Simulation summary

thermally activated ALD of Ir on the (111) face of iridium by dosing Ir(MeCp)(1,3-cyclohexadiene), then O2 and finally CH3OH in each cycle (doses: 10 Pa for 2 s then 100 Pa for 10 s then 100 Pa for 10 s, with 5 s purges, chd: 1,3-cyclohexadiene) was studied in a mean-field microkinetic model on optB88-vdW//rev-vdW-DF2 (worse than guessing on published processes) (remark: this model missed its lab check; the model has no sink for the precursor's carbon, so any that stays limits growth; etching; that may be false, as this functional puts deposition too far uphill; the outcome rests on a by-product's vapour pressure, which is very unsure; etching may be this functional's error), where its net growth per cycle (GPC) of Ir at 400 °C equals -2.1 atoms/nm².

Within a mean-field microkinetic model on rev-vdW-DF2 (worse than guessing on published processes), thermal ALD growth of IrSi on the Si-terminated IrSi(011) surface (indexed with b < a < c) from sequential pulses of Ir(acac)(CO)2 and then SiH2Cl2 (doses: 10 Pa for 2 s then 100 Pa for 10 s, with 5 s purges, acac: acetylacetonate) (remark: this model missed its lab check; growth from the precursor alone may be false; the precursor already loosens a ligand as it lands; the model has no sink for the precursor's carbon, so any that stays limits growth; some by-products' volatility is assumed; saturation is unsure, as dense layers rebuild the surface; no growth of IrSi, with solid SiO2 favoured; that may be false, as this functional puts deposition too far uphill; not yet steady) is found to have a net growth per cycle (GPC) of Ir at 200 °C of 0.045 atoms/nm² and a net growth per cycle (GPC) of Si at 200 °C of 0.046 atoms/nm².